Simulation summary

Al₂Cu [I4/mcm], isolated [100] nanowire with a diameter of 0.8 nm, made, 21 atoms/cell, cell formula Al₁₄Cu₇, 300 K, I ∥ wire axis by r²SCAN (remark: not checked against measurements) → Sharvin conductance at a Fermi-level offset of -0.2 eV 4.01 G₀, Sharvin conductance at a Fermi-level offset of -0.1 eV 4.06 G₀, Sharvin conductance at a Fermi-level offset of +0.1 eV 5.55 G₀, Sharvin conductance at a Fermi-level offset of +0.2 eV 4.96 G₀
AlPt [P2₁3], isolated [110] nanowire with a diameter of 1.2 nm, made, 54 atoms/cell, cell formula Al₂₇Pt₂₇, 300 K, I ∥ wire axis by PBEsol on rescaled r2SCAN geometries (remark: not checked against measurements) → ballistic conductance 3.15 G₀, area-specific ballistic conductance G_bal/A 0.216 ×10¹⁵ S/m², ballistic conductance per unit area relative to bulk 1.06, σ/σ_bulk in the constant relaxation time approximation with τ = τ_bulk 0.392
Os [P6₃/mmc], isolated [21̄1̄0] nanowire with a diameter of 0.44 nm, made, temperature 300 K, axial current flow, 3 atoms in the 1D unit cell by RPBE on rescaled r2SCAN geometries (remark: not checked against measurements) → Sharvin conductance at a Fermi-level offset of -0.2 eV 2.42 G₀, Sharvin conductance at a Fermi-level offset of -0.1 eV 2.67 G₀, Sharvin conductance at a Fermi-level offset of +0.1 eV 2.37 G₀, Sharvin conductance at a Fermi-level offset of +0.2 eV 3.20 G₀
MoSi₂ [I4/mmm], isolated [100] nanowire with a diameter of 1.26 nm, made, 30 atoms/cell, cell formula Mo₁₀Si₂₀, 300 K, I ∥ wire axis by PBEsol on rescaled r2SCAN geometries (remark: not checked against measurements) → ballistic conductance 5.31 G₀, area-specific ballistic conductance G_bal/A 0.330 ×10¹⁵ S/m², ballistic conductance per unit area relative to bulk 2.80, σ/σ_bulk in the constant relaxation time approximation with τ = τ_bulk 1.44
TiN [Fm-3m], free-standing 0.75 nm diameter [110] nanowire, 14 atoms per repeat, as Ti7N7, 300 K, current along the wire by PBEsol on rescaled r2SCAN geometries (remark: not checked against measurements) → ballistic conductance 2.73 G₀, area-specific ballistic conductance G_bal/A 0.483 ×10¹⁵ S/m², ballistic conductance per unit area relative to bulk 0.381, σ/σ_bulk in the constant relaxation time approximation with τ = τ_bulk 0.169, percentage of ballistic conductance carried by majority-spin electrons 61 %
TiSi₂ [Fddd], isolated [010] nanowire with a diameter of 0.57 nm, made, axes chosen so that a < b < c, 15-atom Ti₅Si₁₀ repeat unit, axial transport at 300 K by PBEsol on rescaled r2SCAN geometries (remark: not checked against measurements; partly reconstructed from the ideal cut) → Sharvin conductance at a Fermi-level offset of -0.2 eV 0.974 G₀, Sharvin conductance at a Fermi-level offset of -0.1 eV 0.528 G₀, Sharvin conductance at a Fermi-level offset of +0.1 eV 0.446 G₀, Sharvin conductance at a Fermi-level offset of +0.2 eV 1.20 G₀
ScAl₃ [Pm3̄m], isolated [100] nanowire with a diameter of 0.92 nm, made, 16 atoms/cell, cell formula Al₁₂Sc₄, 300 K, I ∥ wire axis by RPBE on rescaled r2SCAN geometries (remark: not checked against measurements; very sensitive to the Fermi level) → ballistic conductance 2.72 G₀, area-specific ballistic conductance G_bal/A 0.307 ×10¹⁵ S/m², ballistic conductance per unit area relative to bulk 0.535, σ/σ_bulk in the constant relaxation time approximation with τ = τ_bulk 0.243
CoAl [Pm-3m], free-standing 1.74 nm diameter [100] nanowire, 60 atoms per repeat, as Al30Co30, 300 K, current along the wire by PBEsol (remark: not checked against measurements; the k-mesh may miscount a channel) → Sharvin conductance at a Fermi-level offset of -0.2 eV 22.3 G₀, Sharvin conductance at a Fermi-level offset of -0.1 eV 18.9 G₀, Sharvin conductance at a Fermi-level offset of +0.1 eV 18.0 G₀, Sharvin conductance at a Fermi-level offset of +0.2 eV 18.3 G₀
Ag [Fm3̄m], isolated [110] nanowire with a diameter of 1.03 nm, made, temperature 300 K, axial current flow, 14 atoms in the 1D unit cell by PBEsol on rescaled r2SCAN geometries (remark: not checked against measurements) → ballistic conductance 9.98 G₀, area-specific ballistic conductance G_bal/A 0.951 ×10¹⁵ S/m², ballistic conductance per unit area relative to bulk 1.03, σ/σ_bulk in the constant relaxation time approximation with τ = τ_bulk 0.977
Mo₂N [I4₁/amd], isolated [110] nanowire with a diameter of 0.55 nm, made, 12 atoms/cell, cell formula Mo₈N₄, 300 K, I ∥ wire axis by r²SCAN (remark: not checked against measurements; partly reconstructed from the ideal cut; magnetic here, unlike the bulk, perhaps spuriously; functionals differ widely on its moments; its moments gain little, and may vanish with more k-points) → Sharvin conductance at a Fermi-level offset of -0.2 eV 0.674 G₀, Sharvin conductance at a Fermi-level offset of -0.1 eV 0.641 G₀, Sharvin conductance at a Fermi-level offset of +0.1 eV 0.617 G₀, Sharvin conductance at a Fermi-level offset of +0.2 eV 0.891 G₀
TaP [I4₁md], isolated [110] nanowire with a diameter of 0.65 nm, made, 10 atoms/cell, cell formula Ta₅P₅, 300 K, I ∥ wire axis by PBEsol on rescaled r2SCAN geometries (remark: not checked against measurements; partly reconstructed from the ideal cut) → ballistic conductance 3.32 G₀, area-specific ballistic conductance G_bal/A 0.778 ×10¹⁵ S/m², ballistic conductance per unit area relative to bulk 14.3, σ/σ_bulk in the constant relaxation time approximation with τ = τ_bulk 12.6
TaN [P6̄m2], isolated [101̄0] nanowire with a diameter of 1.23 nm, made, 56 atoms/cell, cell formula Ta₂₈N₂₈, 300 K, I ∥ wire axis by RPBE on rescaled r2SCAN geometries (remark: not checked against measurements; very sensitive to the Fermi level; the k-mesh may miscount a channel) → ballistic conductance 1.51 G₀, area-specific ballistic conductance G_bal/A 0.0968 ×10¹⁵ S/m², ballistic conductance per unit area relative to bulk 2.34, σ/σ_bulk in the constant relaxation time approximation with τ = τ_bulk 0.653, percentage of ballistic conductance carried by majority-spin electrons 70 %
NbP [I41md], free-standing 0.93 nm diameter [110] nanowire, 20 atoms per repeat, as Nb10P10, 300 K, current along the wire by PBEsol on rescaled r2SCAN geometries (remark: not checked against measurements; partly reconstructed from the ideal cut; functionals differ widely on its moments; the k-mesh may miscount a channel) → ballistic conductance 4.72 G₀, area-specific ballistic conductance G_bal/A 0.548 ×10¹⁵ S/m², ballistic conductance per unit area relative to bulk 7.61, σ/σ_bulk in the constant relaxation time approximation with τ = τ_bulk 3.85
IrSi [Pnma], isolated [100] nanowire with a diameter of 0.44 nm, made, 6 atoms/cell, cell formula Ir₃Si₃, 300 K, I ∥ wire axis by r²SCAN (remark: not checked against measurements; partly reconstructed from the ideal cut; magnetic here, unlike the bulk, perhaps spuriously) → Sharvin conductance at a Fermi-level offset of -0.2 eV 0.618 G₀, Sharvin conductance at a Fermi-level offset of -0.1 eV 0.0327 G₀, Sharvin conductance at a Fermi-level offset of +0.1 eV 0.0365 G₀, Sharvin conductance at a Fermi-level offset of +0.2 eV 0.404 G₀
NiAl [Pm-3m], free-standing 1.49 nm diameter [111] nanowire, 74 atoms per repeat, as Al37Ni37, 300 K, current along the wire by r²SCAN (remark: not checked against measurements) → Sharvin conductance at a Fermi-level offset of -0.2 eV 13.6 G₀, Sharvin conductance at a Fermi-level offset of -0.1 eV 17.2 G₀, Sharvin conductance at a Fermi-level offset of +0.1 eV 17.7 G₀, Sharvin conductance at a Fermi-level offset of +0.2 eV 15.2 G₀
RhAl [Pm-3m], free-standing 1.16 nm diameter [100] nanowire, 24 atoms per repeat, as Al12Rh12, 300 K, current along the wire by RPBE on rescaled r2SCAN geometries (remark: not checked against measurements) → Sharvin conductance at a Fermi-level offset of -0.2 eV 10.2 G₀, Sharvin conductance at a Fermi-level offset of -0.1 eV 11.2 G₀, Sharvin conductance at a Fermi-level offset of +0.1 eV 8.78 G₀, Sharvin conductance at a Fermi-level offset of +0.2 eV 8.95 G₀
IrAl [Pm-3m], free-standing 1.17 nm diameter [100] nanowire, 24 atoms per repeat, as Al12Ir12, 300 K, current along the wire by r²SCAN (remark: not checked against measurements) → Sharvin conductance at a Fermi-level offset of -0.2 eV 12.1 G₀, Sharvin conductance at a Fermi-level offset of -0.1 eV 11.4 G₀, Sharvin conductance at a Fermi-level offset of +0.1 eV 11.9 G₀, Sharvin conductance at a Fermi-level offset of +0.2 eV 12.0 G₀
Ta [Im-3m], free-standing 1.33 nm diameter [110] nanowire, 36 atoms per repeat, 300 K, current along the wire by PBEsol on rescaled r2SCAN geometries (remark: not checked against measurements; functionals differ widely on its moments; the k-mesh may miscount a channel) → Sharvin conductance at a Fermi-level offset of -0.2 eV 11.3 G₀, Sharvin conductance at a Fermi-level offset of -0.1 eV 10.2 G₀, Sharvin conductance at a Fermi-level offset of +0.1 eV 10.6 G₀, Sharvin conductance at a Fermi-level offset of +0.2 eV 10.9 G₀
RhSi [Pnma], isolated [001] nanowire with a diameter of 0.47 nm, made, 8 atoms/cell, cell formula Rh₄Si₄, 300 K, I ∥ wire axis by PBEsol + non-self-consistent spin-orbit coupling on rescaled r2SCAN geometries (remark: not checked against measurements; partly reconstructed from the ideal cut; gapped, so only thermal carriers conduct and the value is very unsure) → ballistic conductance 0.0451 G₀, area-specific ballistic conductance G_bal/A 0.0206 ×10¹⁵ S/m², ballistic conductance per unit area relative to bulk 0.0872, σ/σ_bulk in the constant relaxation time approximation with τ = τ_bulk 0.0481
Au [Fm3̄m], isolated [110] nanowire with a diameter of 1.52 nm, made, temperature 300 K, axial current flow, 30 atoms in the 1D unit cell by PBEsol + non-self-consistent spin-orbit coupling on rescaled r2SCAN geometries (remark: not checked against measurements) → ballistic conductance 20.2 G₀, area-specific ballistic conductance G_bal/A 0.885 ×10¹⁵ S/m², ballistic conductance per unit area relative to bulk 0.965, σ/σ_bulk in the constant relaxation time approximation with τ = τ_bulk 0.830
NiSi2 [Fm-3m], free-standing 1.21 nm diameter [100] nanowire, 48 atoms per repeat, as Ni16Si32, 300 K, current along the wire by PBEsol on rescaled r2SCAN geometries (remark: not checked against measurements) → Sharvin conductance at a Fermi-level offset of -0.2 eV 9.80 G₀, Sharvin conductance at a Fermi-level offset of -0.1 eV 10.3 G₀, Sharvin conductance at a Fermi-level offset of +0.1 eV 5.28 G₀, Sharvin conductance at a Fermi-level offset of +0.2 eV 4.36 G₀
NiSi [Pnma], isolated [010] nanowire with a diameter of 1.65 nm, made, 60 atoms/cell, cell formula Ni₃₀Si₃₀, 300 K, I ∥ wire axis by r²SCAN (remark: not checked against measurements; partly reconstructed from the ideal cut) → ballistic conductance 14.8 G₀, area-specific ballistic conductance G_bal/A 0.538 ×10¹⁵ S/m², ballistic conductance per unit area relative to bulk 0.950, σ/σ_bulk in the constant relaxation time approximation with τ = τ_bulk 0.662
ZrN [Fm3̄m], isolated [100] nanowire with a diameter of 0.78 nm, made, 18 atoms/cell, cell formula Zr₉N₉, 300 K, I ∥ wire axis by PBEsol + non-self-consistent spin-orbit coupling on rescaled r2SCAN geometries (remark: not checked against measurements) → ballistic conductance 6.35 G₀, area-specific ballistic conductance G_bal/A 1.06 ×10¹⁵ S/m², ballistic conductance per unit area relative to bulk 1.00, σ/σ_bulk in the constant relaxation time approximation with τ = τ_bulk 0.812
Cu [Fm3̄m], isolated [100] nanowire with a diameter of 1.35 nm, made, temperature 300 K, axial current flow, 45 atoms in the 1D unit cell by r²SCAN (remark: not checked against measurements) → ballistic conductance 18.4 G₀, area-specific ballistic conductance G_bal/A 0.990 ×10¹⁵ S/m², ballistic conductance per unit area relative to bulk 0.895, σ/σ_bulk in the constant relaxation time approximation with τ = τ_bulk 0.753
MoP [P6̄m2], isolated [21̄1̄0] nanowire with a diameter of 1.58 nm, made, 44 atoms/cell, cell formula Mo₂₂P₂₂, 300 K, I ∥ wire axis by PBEsol + non-self-consistent spin-orbit coupling on rescaled r2SCAN geometries (remark: not checked against measurements; functionals differ widely on its moments; the k-mesh may miscount a channel) → ballistic conductance 10.5 G₀, area-specific ballistic conductance G_bal/A 0.420 ×10¹⁵ S/m², ballistic conductance per unit area relative to bulk 0.669, σ/σ_bulk in the constant relaxation time approximation with τ = τ_bulk 0.304
AlRu [Pm3̄m], isolated [111] nanowire with a diameter of 1.33 nm, made, 54 atoms/cell, cell formula Al₂₇Ru₂₇, 300 K, I ∥ wire axis by r²SCAN (remark: not checked against measurements; magnetic here, unlike the bulk, perhaps spuriously; functionals differ widely on its moments; the k-mesh may miscount a channel) → Sharvin conductance at a Fermi-level offset of -0.2 eV 8.42 G₀, Sharvin conductance at a Fermi-level offset of -0.1 eV 10.6 G₀, Sharvin conductance at a Fermi-level offset of +0.1 eV 8.45 G₀, Sharvin conductance at a Fermi-level offset of +0.2 eV 9.72 G₀
Ir [Fm3̄m], isolated [110] nanowire with a diameter of 0.82 nm, made, temperature 300 K, axial current flow, 10 atoms in the 1D unit cell by RPBE on rescaled r2SCAN geometries (remark: not checked against measurements; functionals differ widely on its moments) → ballistic conductance 12.3 G₀, area-specific ballistic conductance G_bal/A 1.78 ×10¹⁵ S/m², ballistic conductance per unit area relative to bulk 0.895, σ/σ_bulk in the constant relaxation time approximation with τ = τ_bulk 0.396, percentage of ballistic conductance carried by majority-spin electrons 48 %
PtSi [Pnma], free-standing 0.64 nm diameter [100] nanowire, 12 atoms per repeat, as Pt6Si6, 300 K, current along the wire by r²SCAN (remark: not checked against measurements; partly reconstructed from the ideal cut) → Sharvin conductance at a Fermi-level offset of -0.2 eV 1.41 G₀, Sharvin conductance at a Fermi-level offset of -0.1 eV 0.131 G₀, Sharvin conductance at a Fermi-level offset of +0.1 eV 0.166 G₀, Sharvin conductance at a Fermi-level offset of +0.2 eV 1.60 G₀
Nb [Im-3m], free-standing 1.06 nm diameter [100] nanowire, 16 atoms per repeat, 300 K, current along the wire by PBEsol + non-self-consistent spin-orbit coupling on rescaled r2SCAN geometries (remark: not checked against measurements; the k-mesh may miscount a channel; run without spin, though it may be magnetic) → ballistic conductance 11.7 G₀, area-specific ballistic conductance G_bal/A 1.05 ×10¹⁵ S/m², ballistic conductance per unit area relative to bulk 0.533, σ/σ_bulk in the constant relaxation time approximation with τ = τ_bulk 0.363
WSi₂ [I4/mmm], isolated [110] nanowire with a diameter of 1.26 nm, made, 42 atoms/cell, cell formula W₁₄Si₂₈, 300 K, I ∥ wire axis by PBEsol on rescaled r2SCAN geometries (remark: not checked against measurements; functionals differ widely on its moments; its moments gain little, and may vanish with more k-points; the k-mesh may miscount a channel; very sensitive to the Fermi level) → Sharvin conductance at a Fermi-level offset of -0.2 eV 3.48 G₀, Sharvin conductance at a Fermi-level offset of -0.1 eV 1.36 G₀, Sharvin conductance at a Fermi-level offset of +0.1 eV 3.76 G₀, Sharvin conductance at a Fermi-level offset of +0.2 eV 4.40 G₀
Mo [Im3̄m], isolated [111] nanowire with a diameter of 1.18 nm, made, temperature 300 K, axial current flow, 19 atoms in the 1D unit cell by PBEsol on rescaled r2SCAN geometries (remark: not checked against measurements) → Sharvin conductance at a Fermi-level offset of -0.2 eV 16.8 G₀, Sharvin conductance at a Fermi-level offset of -0.1 eV 17.7 G₀, Sharvin conductance at a Fermi-level offset of +0.1 eV 20.0 G₀, Sharvin conductance at a Fermi-level offset of +0.2 eV 24.8 G₀
AlMo₃ [Pm3̄n], isolated [100] nanowire with a diameter of 0.48 nm, made, 6 atoms/cell, cell formula Al₂Mo₄, 300 K, I ∥ wire axis by PBEsol + non-self-consistent spin-orbit coupling on rescaled r2SCAN geometries (remark: not checked against measurements) → Sharvin conductance at a Fermi-level offset of -0.2 eV 3.84 G₀, Sharvin conductance at a Fermi-level offset of -0.1 eV 3.99 G₀, Sharvin conductance at a Fermi-level offset of +0.1 eV 3.37 G₀, Sharvin conductance at a Fermi-level offset of +0.2 eV 2.85 G₀